Simulation summary

B8 La1 Th1 W2 [Amm2]
functional: revTPSS
remark: doubtful: it includes the strain energy of another functional's geometry
energy of mixing from ThWB4 and LaWB4 in the Cmmm structure: -4.090 meV/atom

cinnabar-type CdTe
functional: HSE06@PBE
theoretical band gap: 0.84 eV
measured: CdTe (phase not stated): band gap 1.5 eV (rounded value)